First-principles data

1. HfPb2O6 (space group Pbcn): HSE06+D3 theoretical energy band gap 2.36 eV
2. ZrCo2Ge (space group Fm-3m): DFT (r2SCAN) net spin moment 0.50 Bohr magnetons per atom
3. ordered Sr0.2Ca0.8O (space group C2/m): the Bethe-Salpeter equation (on r2SCAN's bands) S_1 exciton binding energy (BSE) 0.579 eV, energy of the first bright exciton relative to the lowest singlet exciton 0.000 meV, energy of the first non-dark singlet exciton relative to the lowest singlet 0.000 meV, total oscillator strength f_tot of the first bright exciton 2.14 per nm³, polarization-maximized oscillator strength of the lowest bright excitonic transition 3.2 per nm³, exciton singlet–triplet splitting 56.4 meV
4. Cs2SbF5 (space group Cmcm): G0W0@r2SCAN min. E_g^dir (G0W0, r2SCAN start) 8.19 eV, difference between the direct and fundamental band gaps (G0W0 from r2SCAN) 0.07 eV
5. Na3AlF6 (space group P21/c), element: Na, temperature: 600, vacancies: 2: PET-MAD, by classical dynamics activation energy for Na diffusion with 2% Na vacancies from MD with a universal potential 0.40 eV
6. SnTiCa2O6 (space group P21/c): DFT (r2SCAN) volume 11.8 Å3/atom
7. CeRa2O4 (space group Pbam): DFT (r2SCAN) net spin moment 0.00 Bohr magnetons per atom
8. Ac2As2O7 (space group Pm), neutral oxygen vacancy, O-rich regime: DFT (r2SCAN) defect formation energy 1.72 eV
9. SnRb2Cl6 (space group Fm-3m): r2SCAN+rVV10 mass per unit volume 3.32 g cm⁻³, signed distance to the hull of all other phases (positive above) -162 meV per atom, cohesive energy per atom 3.28 eV/atom
10. SnS:K ([K] = 10^16.3 cm⁻³, growth temperature 300 °C, anion share 0.7): VASP (PBEsol with hybrid band edges) (remark: an upper limit) compensating charge density (log10 of the value in cm⁻³) 12
11. Sb impurity in strained Ge(001) under F (ε = +1%, Δμ_F = −0.04 eV): VASP (PBE) margin to a phase boundary 0.015 eV
12. Pd Σ11(113) with Y: VASP (PBEsol) grain-boundary energy γ_GB 0.235 J/m², embrittlement energy 0.091 eV per solute, segregation energy of the most weakly bound solute -0.317 eV, GB expansion 0.719 Å
13. Pa (space group I4/mmm): DFT (r2SCAN) mass per unit volume 15.67 g cm⁻³, signed distance to the hull of all other phases (positive above) 1 meV per atom, cohesive energy per atom 6.37 eV/atom, density of states at the Fermi level 2.16 per eV per atom; vs experiment: density = 15.37 g/cm³ (α, 298 K), cohesive energy = 607 kJ/mol, or 6.29 eV per atom (enthalpy of atomisation at 298.15 K)
14. AuLi2Ge (331) surface (space group F-43m): DFT-PBE surface energy γ 0.70 J/m²
15. HgSb2O6 (space group P-31m): hybrid DFT (HSE06) theoretical energy band gap 1.94 eV
16. Ta4Si5As3 (space group P4mm): DFT (r2SCAN) mass per unit volume 9.49 g cm⁻³, signed distance to the hull of all other phases (positive above) 22 meV per atom, cohesive energy per atom 5.82 eV/atom, density of states at the Fermi level 0.22 per eV per atom
17. Tl3BS3 (space group R3m): r2SCAN+rVV10 net spin moment 0.00 Bohr magnetons per atom
18. V3Cu11Sb2 (space group P4mm): DFT (LDA) theoretical energy band gap 0.00 eV
19. 2H-AlGa3N4 with a thickness of 10 µm and a doping density of 1 × 10¹⁶ cm⁻³: Band-to-band tunnelling model with HSE06 gap and PBE momentum matrix elements common logarithm of the tunnelling current at the onset of breakdown -15.7 A/cm²
20. hexagonal 4H-SiC with Al at a doping level of 10^20.1 cm⁻³ (growth conditions: 1600 °C, anion share 1): VASP (PBEsol with hybrid band edges) log₁₀(p/cm⁻³) 17.44, acceptor depth 0.354 eV, compensating charge density (log10 of the value in cm⁻³) 18.18, chemical potential excess over saturation 0.385 eV
21. GaAs:Zn ([Zn] = 10^18.4 cm⁻³, growth temperature 900 °C, anion share 0.7): VASP (PBEsol) log₁₀(p/cm⁻³) 18.40, acceptor depth 0.0212 eV, compensating charge density (log10 of the value in cm⁻³) 15.48, log10 concentration at the solubility limit (at./cm³) 20.86, chemical potential excess over saturation -1.16 eV
22. Pd3Sr2Ba (space group Cmcm): r2SCAN+rVV10 enthalpy of formation -0.57 eV/atom
23. DyCu2Si2 (space group I4/mmm): DFT (LDA) (remark: 4f moments left out) net spin moment 0.00 Bohr magnetons per atom
24. DyLaSi (space group Pnma): DFT (r2SCAN) enthalpy of formation -0.66 eV/atom
25. Os3IrB4 (space group P-6m2): DFT (r2SCAN) enthalpy of formation -0.23 eV/atom
26. GaP:Zn ([Zn] = 10^16.72 cm⁻³, growth temperature 850 °C, anion share 0.48): VASP (PBEsol with hybrid band edges) log₁₀(p/cm⁻³) 16.70, acceptor depth 0.0451 eV, chemical potential excess over saturation -1.15 eV
27. Th2SbO2 (103) surface (space group I4/mmm): DFT (r2SCAN) vacuum work function 2.84 eV
28. PbCu2GeS4 (space group P3121): r2SCAN+rVV10 electron density-of-states effective mass 2.88 m₀, minimum directional electron effective mass 1.25 m₀, effective electron mass m_n* in the direction of largest mass 1.43 m₀, energy of the next band above the CBM at the same k-point, relative to the CBM 0.04 eV, DOS effective mass m_d* for holes 1.41 m₀, smallest principal effective mass of holes 0.77 m₀
29. Zn3Co4Ge3 (space group P-3m1): DFT (r2SCAN) volume 13.3 Å3/atom
30. Ce2N3H (space group P3m1), no spin: r2SCAN+rVV10 enthalpy of formation -1.31 eV/atom
31. Cl–Si–O–Si(NH)–F dimer structure under +2% strain: DFT-PBE strain and crowding energy E_strain+crowding 0.54 eV per dimer, ionisation potential 5.66 eV
32. BiAsO4 (space group I41/a): DFT (r2SCAN) electronic part of the relative permittivity at the r²SCAN level 4.98